{"formula": "aq. Br2 oxidation of AlCl2(H2O)-SbH2 (Al-Sb bond, AlSb cluster model)", "case": "oxidation by a one-step mechanism, 1 mol dm⁻³ etchant, 3 explicit water molecules added", "xc": "ωB97M-V/C-PCM//B3LYP-D4", "remark": "this method missed its lab check; rough, as its top isn't a saddle; the metal has fewer neighbors than in many solids, so may react far more easily than its film; the metal may hold too few waters; ωB97M-V's barriers on metals are below measured ones", "Gibbs energy barrier at 25 °C (largest rise from the reactants or any minimum reached first) [kJ/mol]": 3.2, "log10 of the Eyring rate per bond in s⁻¹ (25 °C, 1 mol/L of etchant)": 12.2}
{"formula": "argutite (germanium dioxide)", "case": "W_Ge defect, charge +1, spin 1/2, about D2h symmetry, nucleus: Ge with 6 O at 1.85 to 1.92 Å, 2.95 Å from the atom with the most spin, mean of 2 alike", "xc": "DD-PBE0 on HSE06 geometries", "net spin on the atom (in its Voronoi cell) [electrons]": 0.021}
{"formula": "third intermediate in the aqueous cleavage of the Si-O bond of Si(NH2)3-OSiH3 (a cluster model of silicon oxynitride) by H3PO4 with H3O⁺", "case": "3 further explicit waters, etchant at 1 mol/L, its parts already together, associative path; at this point: adduct", "xc": "ωB97M-V/SMD//B3LYP-D4", "Si-O Wiberg bond order (bond to the leaving group)": 0.59, "intrinsic atomic orbital charge on the central Si [e]": 1.76, "intrinsic atomic orbital charge on the leaving O [e]": -1.04}
{"formula": "In-Ga-Zn oxide (amorphous, 1:4:1 metal atomic ratio)", "case": "O atom (bonded to 3 Ga at 1.87 to 1.92 Å), quenched structure 7, no defects", "xc": "r2SCAN", "remark": "such values missed their lab check; a learned potential made the glass", "quadrupole coupling C_Q of ¹⁷O [MHz]": 5.74, "field-gradient asymmetry η": 0.14}
{"formula": "4H-silicon carbide", "case": "As_Si-Cl_C associate, on the hexagonal C and hexagonal Si sites, net moment 0 μB at charge 0 and 1 μB at charge -1", "xc": "DD-r²SCAN", "remark": "a lower electronic state was found; depends on the cell's size; such values missed their lab check", "relaxation energy (charge 0, from the geometry of charge -1) [eV]": 0.71, "Huang Rhys factor (charge 0, from the geometry of charge -1)": 12, "effective phonon energy (charge 0, along the 0/-1 configuration coordinate) [meV]": 55, "relaxation energy (charge -1, from the geometry of charge 0) [eV]": 0.54, "Huang Rhys factor (charge -1, from the geometry of charge 0)": 10, "effective phonon energy (charge -1, along the 0/-1 configuration coordinate) [meV]": 48}
{"formula": "monoclinic hafnium oxide", "sg": "P2_1/c, monoclinic", "case": "In_Hf-H_i associate, total spin moment of 1 μB in the -1 charge state and 0 μB in the -2 charge state, with a metastable structure in the -1 charge state", "xc": "DD-r²SCAN", "remark": "one charge is never the lowest (negative U); the pair isn't bound at some charges; such barriers missed their lab check, and real ones can be far lower", "classical capture barrier from the configuration-coordinate curves (electron capture at charge -1) [eV]": 0.12, "Marcus capture barrier (electron capture at charge -1) [eV]": 0.17}
{"formula": "low-density amorphous InGaZnO4 (5.24 g/cm³)", "case": "O atom (neighbours Ga at 1.85 Å (which has 4 O), Ga at 1.93 Å (5 O), Zn at 2.12 Å (4 O), In at 2.25 Å (6 O); 3.6 Å from the defect) at an O vacancy (charge 0; the missing O was bonded to 2 In and 1 Ga; nearest metals In at 1.7 Å, In at 1.8 Å, Ga at 2.2 Å, Ga at 2.9 Å and In at 3.4 Å), broadening width 1 eV, energies corrected to reproduce the experimental peak in ZnO", "xc": "r²SCAN with half a core hole", "remark": "not checked against measurements; a learned potential made the glass", "peak cross-section of the O K-edge absorption (1st of 3 peaks) [Mb]": 0.83, "peak cross-section of the O K-edge absorption (2nd of 3 peaks) [Mb]": 1.10, "peak cross-section of the O K-edge absorption (3rd of 3 peaks) [Mb]": 1.04}
{"formula": "the reaction Al(Me-amd)* → Al* + Me-amd* on Al-terminated Ni2Al3(10-11)", "case": "Me-amd: N,N'-dimethylacetamidinate", "xc": "rev-vdW-DF2", "remark": "this method missed its lab check", "activation barrier from the adsorbed reactant [eV]": 0.66}
{"formula": "(001) face of silicon (2×1 structure, rest of the surface covered with H)", "case": "band of the Si-O stretch of OH bonded to Si (mixed with the bend of OH bonded to Si; motion of the slab's own bonds; the lower in wavenumber of 2 such; one mode per cell) at the reacting site after the step H2O(g) → OH* + H* (at the two atoms of one dimer (bare Si and bare Ge)), 2.4 nm² supercell", "xc": "rev-vdW-DF2", "remark": "the product may have lower forms", "mean length of the stretching bonds [Å]": 1.677}
{"formula": "wz-ZnO with Y and compensating vacancies on 12.5% and 6.25% of the cation lattice sites, respectively", "case": "unstressed, one Zn39Y6O48 SQS, uniform polarity inversion across the flat-layer hexagonal state", "xc": "r2SCAN", "remark": "includes an atom's hop to another site", "spontaneous polarization (half the charge switched along c) [μC/cm²]": 87.1}
{"formula": "bond cleavage in TiF4* giving TiF3* + F* on Si-terminated C54-TiSi2(111) after preadsorption of 17.6 H atoms nm⁻²", "case": "1.36 nm² surface supercell", "xc": "optB88-vdW//rev-vdW-DF2", "remark": "the same calculation in rev-vdW-DF2 missed its lab check on clean surfaces' barriers; the surface itself rearranges; the layer has a lower arrangement that the search missed; the layer rearranges into a higher form than its reference, and a lower one may exist; the search may have missed a lower arrangement of the layer; may include a further rebuilding of the surface", "activation barrier from the adsorbed reactant [eV]": 0.92}
{"formula": "gallium arsenide (GaAs)", "case": "C_As-Va_As associate, total magnetization (μB): 1 for q = +1, 0 for q = 0", "xc": "DD-r²SCAN", "remark": "one charge is never the lowest (negative U); from an extrapolated curve; such values missed their lab check", "relaxation energy (charge +1, from the geometry of charge 0) [eV]": 0.72}
{"formula": "Co(CO)3(NO)* dissociation to Co(CO)3* and NO* on the Si-terminated CoSi2(111) surface at a precoverage of 8.1 H nm⁻²", "case": "1.12 nm² surface supercell", "xc": "harmonic transition-state theory on r²SCAN+rVV10//rev-vdW-DF2", "remark": "the same calculation in rev-vdW-DF2 missed its lab check on clean surfaces' barriers; the layer rearranges into a lower form than its reference; counts from the reactant's rearranged layer; the top may be too high, as its layer is in a higher form than the reactant's; DFT didn't follow the whole path; may be too fast, as any rise to the separated fragments isn't counted", "log10 of the forward rate constant in s⁻¹ (200 °C)": 10.1, "log10 of the forward rate constant in s⁻¹ (300 °C)": 10.3, "log10 of the forward rate constant in s⁻¹ (400 °C)": 10.4}
{"formula": "amorphous AlOF", "case": "ligand transfer F* + GaCl3 → Cl* + GaFCl2, which hands Cl to a top Al atom (originally bonded to 4 F and 2 O), 1.39 nm² cell", "xc": "ωB97M-V//r²SCAN+rVV10", "remark": "not checked against measurements; one site of one small amorphous model; the starting site has a lower form", "adsorption energy before reaction (negative if bound) [eV]": -1.49, "reaction energy (from the separated reactants to the separated products) [eV]": 0.65}
{"formula": "atomic Ir adsorbed on Ir(100)", "xc": "rev-vdW-DF2", "remark": "this method missed its lab check", "formation energy (against Ir(s)) [eV]": 0.85}
{"formula": "a single In adatom at an A step (with a square microfacet) of Ru(0001)", "xc": "PBEsol", "energy at the step's foot relative to the terrace [eV]": -0.961}